{"compound": "dried amorphous SiO2, with strained, exposed Si and 1.4 free OH per nm²", "system": "reaction O-H* + Si2Cl6 → O-Si(SiCl3)Cl2* + HCl (first ligand exchange; SiCl3 = trichlorosilyl), in-plane supercell area of 1.45 nm²", "method": "HSE06-D3(BJ)//r2SCAN+rVV10 with a ωB97M-V cluster correction", "remark": "r2SCAN+rVV10 missed its lab check on barriers; may bind too strongly, as part of the slab is held; one patch of a glass that a learned potential made", "activation energy from the adsorbed state [eV]": 0.97}
{"compound": "orthorhombic Hf₀.₅Zr₀.₅O₂ capacitor with W(001) electrodes and 6.0 excess oxygen atoms per nm²", "system": "O atom (bonded to 1 Si at 1.65 Å, 2 Hf at 2.35 to 2.54 Å and 1 Zr at 2.40 Å; bonded to the added Si; 4.1 Å into the orthorhombic Hf0.5Zr0.5O2 from the electrode's outer plane that the polarization points towards) at Si on Zr's site (3.5 Å into the orthorhombic Hf0.5Zr0.5O2 from the electrode's outer plane that the polarization points towards) in a stack", "method": "r2SCAN ΔSCF", "remark": "atoms' shifts narrowly missed their lab check; one small model of the interface; the stack has a lower, rebuilt form; atoms move off their sites; the shift's zero is unsure by a few tenths of an eV", "chemical shift of the O 1s line relative to its mean in defect-free orthorhombic Hf₀.₅Zr₀.₅O₂ 3 to 5.5 Å from the metal [eV]": 1.69}
{"compound": "XeF2 adsorbed on bare In0.5Ga0.5As(110)", "system": "coverage 0.69 per nm², reacted: split into Xe (unbound), F (on Ga) and F (on As), 2 Xe-F bonds opened", "method": "rev-vdW-DF2//r2SCAN+rVV10", "remark": "the same calculation in r2SCAN+rVV10 missed its lab check; the alloy is an ordered stand-in; other products may be lower", "reactive chemisorption energy, gas-phase reference (negative = exothermic) [eV]": -4.60}
{"compound": "NH3 adsorbed on Ir(111) precovered with 1.9 (Cp) per nm²", "system": "1.61 nm² cell", "method": "RPBE//rev-vdW-DF2", "remark": "the same calculation in rev-vdW-DF2 missed its lab check on clean surfaces; the layer has a lower arrangement that the search missed", "E_ads (negative if bound) [eV]": -0.30}